First-principles data

Formula; Symmetry; System; Theory; Remark; Result
monoclinic hafnia; P21/c; Ir at an interstitial site (Ir_i), total magnetic moment 1 μB for q = 0 and 0 μB for q = -1, metastable configuration at q = 0; r²SCAN + one-dimensional multiphonon theory with HSE06 coupling; "one charge is never the lowest (negative U); the carrier changes its orbital on the way; the host also self-traps holes; from an extrapolated curve; other routes probably dominate; such values missed their lab check badly, and real capture can be far faster"; σ_p (direct multiphonon, 300 K, q = -1) 4.1e-20 cm²
β-Si3N4; P63/m; Ge on Si's site, net spin 0 μB at charge 0 and 1 μB at charge -1; HSE06 + one-dimensional multiphonon theory; "one charge is never the lowest (negative U); from an extrapolated curve; such values missed their lab check badly, and real capture can be far faster"; "direct NMP electron capture cross section, 300 K, charge state 0 2.3e-18 cm²; direct NMP electron capture cross section, 150 K, charge state 0 7.3e-21 cm²; direct NMP electron capture cross section, 450 K, charge state 0 3.1e-17 cm²; direct multiphonon electron capture coefficient at 300 K for the defect in charge state 0 3.2e-11 cm³/s; activation energy of the electron capture cross-section near 300 K, charge state 0 0.19 eV"
diamond cubic Si; Fd-3m; C on Si's site next to Zn on Si's site, net spin 2 μB at charge 0 and 1 μB at charge -1; HISS + one-dimensional multiphonon theory with HSE06 coupling; "the spin is unsure; from an extrapolated curve; other routes probably dominate; such values missed their lab check badly, and real capture can be far faster"; direct NMP electron capture cross section, 300 K, charge state 0 1.6e-21 cm²
InGaZnO4; P2/m; N on O's site next to a vacancy of O, with its cations ordered, on the O site with 2 Ga + 2 Zn neighbours at a mean 1.99 Å and the O site with 2 Ga + 2 Zn neighbours at a mean 2.03 Å, net spin 1 μB at charge 0 and 0 μB at charge -1; HISS + one-dimensional multiphonon theory with HSE06 coupling; "one charge is never the lowest (negative U); such values missed their lab check badly, and real capture can be far faster"; direct NMP electron capture cross section, 300 K, charge state 0 1.3e-14 cm²
4H-silicon carbide; -; Cu substitutional on Si (Cu_Si), hexagonal Si site, spin moment 2 μB in charge state +1 and 3 μB in charge state 0; HSE06 + one-dimensional multiphonon theory; "the spin is unsure; such values missed their lab check badly, and real capture can be far faster"; "σ_p (direct multiphonon, 300 K, q = 0) 1.1e-14 cm²; σ_p (direct multiphonon, 150 K, q = 0) 1.7e-14 cm²; σ_p (direct multiphonon, 450 K, q = 0) 8.1e-15 cm²; C_p (300 K, direct multiphonon capture, defect charge q = 0 before capture) 1e-07 cm³/s; activation energy of the hole capture cross section near 300 K for charge state 0 -0.02 eV"
wurtzite gallium nitride; -; vacancy–B complex (V_Ga–B_Ga), total spin moment of 1 μB in the -2 charge state and 0 μB in the -3 charge state; DD-r²SCAN + one-dimensional multiphonon theory with HSE06 coupling; "other routes probably dominate; such values missed their lab check badly, and real capture can be far faster"; direct NMP electron capture cross section, 300 K, charge state -2 5.8e-24 cm²
quartz (silica); P3221; O vacancy (V_O), total magnetic moment 1 μB for q = +1 and 0 μB for q = 0, metastable configuration at q = 0; r²SCAN + one-dimensional multiphonon theory with HSE06 coupling; "one charge is never the lowest (negative U); from an extrapolated curve; other routes probably dominate; such values missed their lab check badly, and real capture can be far faster"; direct NMP electron capture cross section, 300 K, charge state +1 2.2e-14 cm²
monoclinic gallium(III) oxide; -; interstitial Ga (Ga_i), total spin moment of 0 μB in the +3 charge state and 1 μB in the +2 charge state; HISS + one-dimensional multiphonon theory with HSE06 coupling; "one charge is never the lowest (negative U); from an extrapolated curve; near or past the s-wave limit, so it only shows fast capture; such values missed their lab check badly, and real capture can be far faster"; direct NMP electron capture cross section, 300 K, charge state +3 2.6e-12 cm²